| Crystal | Symmetry | Theory | Formation energy [eV/atom] | measured |
|---|---|---|---|---|
| Ru$_2$LaKO$_6$ | #155 | DFT-r2SCAN | -1.92 | - |
| KTiO$_4$B | #143 | DFT-PBE | -2.60 | - |
| Al$_3$CaSr$_2$Si$_3$ | #189 | DFT-r2SCAN | -0.45 | - |
| EuNaBO$_3$ | #176 | DFT-r2SCAN | -2.64 | - |
| double perovskite MgBa$_2$TeO$_6$ | - | r²SCAN+D3 | -2.61 | - |
| AlLi$_3$GeO$_5$ | #8 | r²SCAN+rVV10 | -2.48 | - |
| C$_{20}$Sb$_3$O$_2$F$_5$ | #1 | DFT-r2SCAN | -0.69 | - |
| Ni$_4$CoY | #26 | DFT-r2SCAN | -0.21 | - |
| PtSr$_2$GeO$_6$ | #225 | DFT-r2SCAN | -2.00 | - |
| HfH$_3$ | #223 | DFT-r2SCAN | -0.31 | - |
| NiS$_2$ | #12 | DFT-PBE | -0.24 | NiS2 (Pa-3): formation enthalpy -0.454 eV/atom (298 K) |
| CdFe2S4 | I-42m | DFT-r2SCAN | -0.56 | - |